InGaZnO4 in the amorphous state, O atom (bonded to 1 In, 1 Ga and 2 Zn; 3.97 Å from the defect) at an O vacancy (charge +2; the missing O was bonded to 2 Ga and 1 Zn; nearest metals Ga at 2.1 Å, Zn at 2.2 Å, Ga at 2.6 Å, Zn at 3.0 Å and In at 3.2 Å)
functional: LAK on r2SCAN geometries
remark: such values missed their lab check; a learned potential made the glass
¹⁷O quadrupole coupling C_Q (eQV_zz/h): -2.75 MHz